Computed values

We ran r²SCAN on interstitial Li in YAG (Y3Al5O12) (Ia-3d) and found that its distance from the Li atom to its nearest neighbour, O (charge +1) is 1.80 Å.